With r²SCAN, we obtain for scheelite-type calcium selenate an elastic stiffness C11 of 160 GPa, an elastic stiffness C12 of 69.5 GPa, an elastic stiffness C13 of 54.9 GPa, an elastic stiffness C33 of 124 GPa, an elastic stiffness C44 of 41.1 GPa and an elastic stiffness C66 of 52.2 GPa.
With r²SCAN, we obtain for Ag2AuSn in I-4m2 an elastic stiffness C11 of 117 GPa, an elastic stiffness C12 of 67.4 GPa, an elastic stiffness C13 of 94.2 GPa, an elastic stiffness C33 of 119 GPa, an elastic stiffness C44 of 36.2 GPa and an elastic stiffness C66 of 10.9 GPa.
Calculations on Br₆K₂Rb₃Tl in C2/m with r2SCAN+rVV10 yield an elastic stiffness C44 of 18.9 GPa, an elastic stiffness C55 of 6.1 GPa, an elastic stiffness C66 of 4.5 GPa, an elastic stiffness C15 of 6.7 GPa, an elastic stiffness C25 of -3.5 GPa and an elastic stiffness C35 of -2.9 GPa.
Calculations on B₄O₁₂Sb₂Sr in C2/c with r²SCAN yield an elastic stiffness C11 of 149 GPa, an elastic stiffness C12 of 69.3 GPa, an elastic stiffness C13 of 66.3 GPa, an elastic stiffness C22 of 178 GPa, an elastic stiffness C23 of 57.4 GPa and an elastic stiffness C33 of 95.2 GPa.